[TASK] an In dangling bond (backed by two As and two O) near the interface of Al2O3 on In-terminated InAs(001), 1.0 Å into the InAs from interface 1, the upper cation-terminated (001) face of InAs against Al2O3 (remark: one site in one model; shallow levels aren't counted): stable charge state q for EF anywhere in the InAs band gap = 1 e
[r²SCAN] V_As defect in the vicinity of the interface between HfO2 and the In-terminated (001) surface of InAs, IF 1, upper cation-terminated (001) InAs face against HfO2, depth 8.1 Å in InAs, NN: 4 In (remark: one site in one model; shallow levels aren't counted): stable charge state q for EF anywhere in the InAs band gap = 1 e